First-principles data

PbSnO2 [P4mm] was studied in HSE06@PBE, where its calculated band gap equals 1.23 eV. Within vdW-DF-cx, Na2H3CO4F [P21/m] (-2% biaxial strain in the (010) plane) is found to have a calculated band gap of 5.52 eV. HfPtS4 [P2/m] was studied in GLLB-SC, where its calculated band gap equals 1.08 eV. Within GGA-PBE, MgZnSSe [R3m] is found to have a calculated band gap of 0.52 eV. RuFe2Ni [P4/mmm] (+3% uniaxial strain along [001], other dimensions held) was studied in r²SCAN, where its calculated band gap equals 0.00 eV. TlIn2 [P6/mmm] was studied in GGA-PBEsol, where its calculated band gap equals 0.00 eV. Within GGA-PBE, ordered Si0.5Sn0.5 [P63mc] (+2% uniaxial strain along [1-100], other dimensions held) is found to have a calculated band gap of 0.00 eV. Experimentally, PbSb (phase not stated) has a band gap of 0 eV (a metal, no gap). Within r²SCAN, PbSb [P6/mmm] is found to have a calculated band gap of 0.00 eV. YLuO3 [P3m1] was studied in rev-vdW-DF2, where its calculated band gap equals 4.28 eV. Within GGA-PBEsol, ordered Mo5Ge1.5Si1.5 [Fmm2] (-3.6% uniaxial strain along [100]) is found to have a calculated band gap of 0.00 eV. Within WC, Ag2FeGeTe4 [I-42m] (remark: not the ground state) is found to have a calculated band gap of 0.00 eV. HfTaO4 [R-3m] (-1.5% uniaxial strain along [0001]) was studied in LDA, where its calculated band gap equals 0.00 eV.